Calculated properties

| crystal | system | method | remark | most stable charge state from the valence-band maximum to the conduction-band minimum of bixbyite In$_2$O$_3$ [e] |
|---|---|---|---|---|
| vacant O site with fluorine introduced, located close to where amorphous Al$_2$O$_3$ meets the (001) face of bixbyite In$_2$O$_3$ | 5.2 Å into the amorphous Al2O3 from interface 1 | HISS | one site in one model; shallow levels aren't counted; includes a wider rearrangement of the stack | 1 |